First-principles data

## tetragonal FeTe (space group P4/nmm)
vdW-DF3-opt2 results
spin moment per Fe atom: 2.03 μ_B
lab value: ordered moment 2 μB (for Fe)